Simulation summary

compound; space group; theory; remark; result; lab value
L12-ordered AgCu3; -; LDA; -; "C12 157.5 GPa; C44 91.61 GPa; polycrystalline Poisson's ratio ν (Hill average) 0.355; polycrystalline longitudinal sound velocity 4.969 km/s; transverse sound velocity vt of the polycrystalline aggregate 2.353 km/s; Debye temperature from elastic constants 342.1 K"; -
cubic MoVZr2; Fm-3m; BEEF-vdW; not the ground state; "C12 93.31 GPa; C44 34.71 GPa; largest atomic spin magnetic moment 2.096 Bohr magnetons; polycrystalline Poisson's ratio ν (Hill average) 0.357; polycrystalline longitudinal sound velocity 4.973 km/s; transverse sound velocity vt of the polycrystalline aggregate 2.342 km/s"; -
tetragonal PtCo; P4/nmm; PBEsol; -; "C12 125.9 GPa; C13 196.1 GPa; C33 346.0 GPa; C44 133.2 GPa; largest atomic spin magnetic moment 1.845 Bohr magnetons; polycrystalline Poisson's ratio ν (Hill average) 0.305"; PtCo (CuAuI type, P4/mmm): ordered moment = 1.6 μB (for Co, atomically ordered)
cubic CuFeHf2; Fm-3m; PBEsol; -; "C12 131.6 GPa; C44 58.36 GPa; largest atomic spin magnetic moment 0.542 Bohr magnetons; polycrystalline Poisson's ratio ν (Hill average) 0.355; polycrystalline longitudinal sound velocity 4.255 km/s; transverse sound velocity vt of the polycrystalline aggregate 2.019 km/s"; -